[r2SCAN] Hf2RhIr (Cmcm): mean Bader charge (Hf) = 1.73 e, mean Bader charge (Rh) = -1.76 e, mean Bader charge (Ir) = -1.70 e
[r2SCAN+rVV10] PuLi2RbI6 (R3, #146): electron density of states mass = 12 m_e, effective density of conduction states at 300 K = 1.1e+21 per cm³, distance to the next conduction band of its spin = 0.01 eV, distance to the conduction bottom of the other spin = 1.73 eV, hole density of states mass = 20 m_e, effective density of valence states at 300 K = 2.2e+21 per cm³
[r2SCAN shifted to the HSE06 gap] CrKP2S7 (C2, #5): onset of direct absorption at 1 per μm = 3.11 eV, calculated onset above band gap = 0.06 eV, onset of direct absorption at 10 per μm = 3.47 eV, direct absorption at 589 nm = 0.00 per μm, efficiency of an ideal solar cell 0.5 μm thick by direct absorption = 3.3 %
[r2SCAN+U] Ba5Fe3W2O15 (C2/m): electrons per atom (filled shells, O 2p) = 5.1, band centre from the valence band top (filled shells, O 2p) = -3.66 eV